Computed values

formula	system	method	remark	result
the reaction SiClN(CH3)2* → N(CH3)2* + SiCl* on Si-terminated CoSi2(111)	-	r2SCAN+rVV10//rev-vdW-DF2	the same calculation in rev-vdW-DF2 missed its lab check	Ea from the adsorbed reactant 0.49 eV
SiH2F* ⟶ SiHF* + H* at the Si-terminated (011) facet of PtSi (lattice constants b < a < c)	-	rev-vdW-DF2	this method missed its lab check	Ea from the adsorbed reactant 0.42 eV
loss of one ligand from Cu(acac)2* to give Cu(acac)* + acac* on Cu(111)	acac: acetylacetonate	RPBE//rev-vdW-DF2	the reactant is unbound in this method, so this means little; the top lies below the separated reactants or products	Ea from the adsorbed reactant -0.19 eV
Mo(CO)3* dissociation into Mo(CO)2* and CO* on Mo(110)	-	r2SCAN+rVV10//rev-vdW-DF2	the same calculation in rev-vdW-DF2 missed its lab check	Ea from the adsorbed reactant 0.45 eV
reaction Al(hfac)(CH3)2* → Al(hfac)(CH3)* + CH3* on Al-terminated θ-CuAl2(001)	hfac: hexafluoroacetylacetonate	RPBE//rev-vdW-DF2	the barrier may be too low, as DFT didn't follow the whole path	Ea from the adsorbed reactant 0.66 eV; transition-state level on the energy profile, with the gas-phase reactant as zero 0.05 eV
surface reaction Ru(C2H5)(CO)_ads → Ru(CO)_ads + C2H5_ads over Ru(10-11)	-	optB88-vdW//rev-vdW-DF2	the same calculation in rev-vdW-DF2 missed its lab check	Ea from the adsorbed reactant 0.19 eV
the reaction COOH* → CO2* + H* on Si-terminated tetragonal WSi2(112)	-	r2SCAN+rVV10//rev-vdW-DF2	the same calculation in rev-vdW-DF2 missed its lab check	Ea from the adsorbed reactant 0.20 eV
H atom transfer from adsorbed SiHN(CH3)2 to the Si-terminated Mo3Si(110) surface, leaving SiN(CH3)2*	-	RPBE//rev-vdW-DF2	the top lies below the separated reactants or products	Ea from the adsorbed reactant -0.13 eV
the reaction CHNH* → CNH* + H* on W(110)	-	rev-vdW-DF2	this method missed its lab check	Ea from the adsorbed reactant 1.16 eV
the reaction CCC* → C2* + C* on Al-terminated Al3Ti(110)	-	rev-vdW-DF2	this method missed its lab check; the surface itself rearranges; the barrier may be too low, as DFT didn't follow the whole path	Ea from the adsorbed reactant 2.37 eV
Ta(NH)Br* → Ta(HBr)N* on the N-terminated ε-TaN(10-11) surface	-	r2SCAN+rVV10//rev-vdW-DF2	the same calculation in rev-vdW-DF2 missed its lab check	Ea from the adsorbed reactant 3.00 eV
reaction Ti(N(CH3)2)2(NH3)* → Ti(HN(CH3)2)(N(CH3)2)(NH2)* on N/Ti-terminated TiN(100)	-	RPBE//rev-vdW-DF2	-	Ea from the adsorbed reactant 0.73 eV